DFT results

Compound & Space group & System & Functional & Theoretical Eg (direct) [eV] \\
\hline
Mg2Cd3ZnO6 & C2, no. 5 & - & HSE06 & 2.455 \\
Y2SeH4 & R-3m, no. 166 & - & PBEsol & 1.136 \\
Tl2NaIrF6 & Fm-3m, no. 225 & on the lattice of K2NaIrF6 & HSE06 & 3.715 \\
YInO2S & P4mm, no. 99 & - & DSH & 3.960 \\